Calculated properties

LaMn8P5 (space group Pmmn) / r²SCAN / ΔH_f: -0.68 eV atom⁻¹
Sn5Sb4Te (space group Immm) / r2SCAN+rVV10 / ΔH_f: -0.05 eV atom⁻¹
Co3Ga7 (space group Im-3m) / r²SCAN / ΔH_f: -0.09 eV atom⁻¹
C16H26Cl4N2O8Pt (space group P-1) / r2SCAN+rVV10 / ΔH_f: -0.44 eV atom⁻¹
KZnPuTe3 (space group Cmcm) / r2SCAN+rVV10 / ΔH_f: -1.14 eV atom⁻¹
Mn3Co4Ga (space group I4/mmm) / r²SCAN / ΔH_f: -0.16 eV atom⁻¹
Rb3LiNp3Se8 (space group R-3m) / r2SCAN+rVV10 / ΔH_f: -1.56 eV atom⁻¹
ScMgFe4 (space group F-43m) / r²SCAN / ΔH_f: -0.01 eV atom⁻¹
Cs4Pr3BiS8 (space group R-3m) / r2SCAN+rVV10 / ΔH_f: -1.82 eV atom⁻¹
Sm3BiO7 (space group Cmcm) / r²SCAN / ΔH_f: -2.93 eV atom⁻¹
MnGa2Br6Cl2 (space group C2/m) / r2SCAN+U+rVV10 / ΔH_f: -1.11 eV atom⁻¹
Zr6PdPt (space group I4/mmm) / r²SCAN / ΔH_f: -0.46 eV atom⁻¹
SrGd2PtO5 (space group P4/mbm) / r²SCAN / ΔH_f: -2.87 eV atom⁻¹
Ca2MgAu4Al3 (space group P-4m2) / r²SCAN / ΔH_f: -0.67 eV atom⁻¹
YScCr2Si2C (space group Cm) / r²SCAN / ΔH_f: -0.56 eV atom⁻¹
BaTe3S6 (space group Cmc21) / r2SCAN+rVV10 / ΔH_f: -0.48 eV atom⁻¹
Mg2RhIn2 (space group I41/amd) / r²SCAN / ΔH_f: -0.28 eV atom⁻¹
FrPbF5 (space group Imma) / r²SCAN / ΔH_f: -2.42 eV atom⁻¹
Rh6Zn5B (space group Immm) / r²SCAN / ΔH_f: -0.37 eV atom⁻¹
C10H16ClN3O3 (space group P-1) / r2SCAN+rVV10 / ΔH_f: -0.26 eV atom⁻¹
K3CeAc2S6 (space group C2/m) / r2SCAN+rVV10 / ΔH_f: -2.17 eV atom⁻¹
Sr2Zn4InGa3 (space group P-4m2) / r²SCAN / ΔH_f: -0.40 eV atom⁻¹
Rb2ZnCoF6 (space group Fm-3m) / r2SCAN+U / ΔH_f: -2.75 eV atom⁻¹
Ba2Pd2Ag (space group C2/c) / r²SCAN / ΔH_f: -0.50 eV atom⁻¹